gaseous Hf(MeCp)Me, name: methyl(methylcyclopentadienyl)hafnium
functional: r²SCAN-D4//ωB97X-D3(BJ)
singlet–triplet splitting ΔEST (triplet minus singlet, no ZPE): -0.01 eV

gaseous Pd(acac)⁻, singlet, anion of: (acetylacetonato)palladium
functional: ωB97M-V//ωB97X-D3(BJ)
singlet–triplet splitting ΔEST (triplet minus singlet, no ZPE): 0.46 eV

gaseous AsClBr⁻, singlet, anion of: bromochloroarsenic
functional: ωB97M-V//ωB97X-D3(BJ)
remark: a ground state's spin is unsure
singlet–triplet splitting ΔEST (triplet minus singlet, no ZPE): 0.11 eV

gaseous Ir(CO)(CNMe)⁺, singlet, cation of: carbonyl(methyl isocyanide)iridium
functional: B2GP-PLYP-D3(BJ)//ωB97X-D3(BJ)
remark: a ground state's spin is unsure; the ion may have a lower form
singlet–triplet splitting ΔEST (triplet minus singlet, no ZPE): 0.33 eV

gaseous OsMe3⁻, singlet, anion of: trimethylosmium
functional: r²SCAN-D4//ωB97X-D3(BJ)
singlet–triplet splitting ΔEST (triplet minus singlet, no ZPE): 0.37 eV

gaseous Ru(PF3)4, name: tetrakis(trifluorophosphine)ruthenium
functional: r²SCAN-D4//ωB97X-D3(BJ)
singlet–triplet splitting ΔEST (triplet minus singlet, no ZPE): 0.31 eV

gaseous NF2⁻, singlet, anion of: nitrogen difluoride
functional: PBE0-D3(BJ)//ωB97X-D3(BJ)
singlet–triplet splitting ΔEST (triplet minus singlet, no ZPE): 0.20 eV

gaseous TaCl3(OH)⁻, singlet, anion of: trichloro(hydroxo)tantalum
functional: B2GP-PLYP-D3(BJ)//ωB97X-D3(BJ)
singlet–triplet splitting ΔEST (triplet minus singlet, no ZPE): 0.17 eV

gaseous TaOBr2⁻, singlet, anion of: dibromooxotantalum
functional: PBE0-D3(BJ)//ωB97X-D3(BJ)
singlet–triplet splitting ΔEST (triplet minus singlet, no ZPE): 0.03 eV

gaseous Ga(acac)2⁻, singlet, rearranged, anion of: bis(acetylacetonato)gallium
functional: B2GP-PLYP-D3(BJ)//ωB97X-D3(BJ)
singlet–triplet splitting ΔEST (triplet minus singlet, no ZPE): 0.82 eV

gaseous HfH(NMe2), name: (dimethylamido)hydridohafnium
functional: PBE0-D3(BJ)//ωB97X-D3(BJ)
remark: the spin-orbit correction may lower a closed shell slightly too much
singlet–triplet splitting ΔEST (triplet minus singlet, no ZPE): 0.34 eV

gaseous IrO2(OH)2⁻, singlet, anion of: dihydroxodioxoiridium
functional: ωB97M-V//ωB97X-D3(BJ)
singlet–triplet splitting ΔEST (triplet minus singlet, no ZPE): 0.19 eV

gaseous Ru(NMe2)3⁺, singlet, cation of: tris(dimethylamido)ruthenium
functional: r²SCAN-D4//ωB97X-D3(BJ)
singlet–triplet splitting ΔEST (triplet minus singlet, no ZPE): 0.20 eV

gaseous TaCl2(OH), name: dichloro(hydroxo)tantalum
functional: r²SCAN-D4//ωB97X-D3(BJ)
remark: a ground state's spin is unsure
singlet–triplet splitting ΔEST (triplet minus singlet, no ZPE): 0.06 eV

gaseous Mo(C6H6)(CO)2, name: (benzene)dicarbonylmolybdenum
functional: r²SCAN-D4//ωB97X-D3(BJ)
singlet–triplet splitting ΔEST (triplet minus singlet, no ZPE): 0.37 eV

gaseous Sc(SH)2⁻, singlet, anion of: bis(sulfanyl)scandium
functional: PBE0-D3(BJ)//ωB97X-D3(BJ)
singlet–triplet splitting ΔEST (triplet minus singlet, no ZPE): 0.20 eV

gaseous RhI4⁻, singlet, anion of: rhodium tetraiodide
functional: ωB97M-V//ωB97X-D3(BJ)
remark: a ground state's spin is unsure
singlet–triplet splitting ΔEST (triplet minus singlet, no ZPE): 0.07 eV

gaseous Sb(SiMe3)2⁺, singlet, cation of: bis(trimethylsilyl)antimony
functional: ωB97M-V//ωB97X-D3(BJ)
remark: a ground state's spin is unsure
singlet–triplet splitting ΔEST (triplet minus singlet, no ZPE): 0.03 eV

gaseous LaBr2⁻, singlet, anion of: lanthanum dibromide
functional: ωB97M-V//ωB97X-D3(BJ)
singlet–triplet splitting ΔEST (triplet minus singlet, no ZPE): 0.37 eV

gaseous NbF4⁻, singlet, anion of: niobium tetrafluoride
functional: ωB97M-V//ωB97X-D3(BJ)
singlet–triplet splitting ΔEST (triplet minus singlet, no ZPE): 0.41 eV

gaseous Co(PF3)2⁻, singlet, anion of: bis(trifluorophosphine)cobalt
functional: ωB97M-V//ωB97X-D3(BJ)
remark: a ground state's spin is unsure; spin-contaminated
singlet–triplet splitting ΔEST (triplet minus singlet, no ZPE): 0.16 eV

gaseous OsOF2, name: difluorooxoosmium
functional: r²SCAN-D4//ωB97X-D3(BJ)
singlet–triplet splitting ΔEST (triplet minus singlet, no ZPE): 0.03 eV

gaseous Rh(OAc)2⁺, singlet, cation of: bis(acetato)rhodium
functional: B2GP-PLYP-D3(BJ)//ωB97X-D3(BJ)
remark: a ground state's spin is unsure
singlet–triplet splitting ΔEST (triplet minus singlet, no ZPE): 0.05 eV

gaseous Al(acac)2⁻, singlet, anion of: bis(acetylacetonato)aluminium
functional: ωB97M-V//ωB97X-D3(BJ)
remark: a ground state's spin is unsure; spin-contaminated
singlet–triplet splitting ΔEST (triplet minus singlet, no ZPE): 0.02 eV